Computed values

Crystal; Theory; abs(ΔE_RPA) relative to the B1 phase [meV atom⁻¹]
wurtzite CuH; derived from the RPA on a second structure type (on r2SCAN's orbitals); 154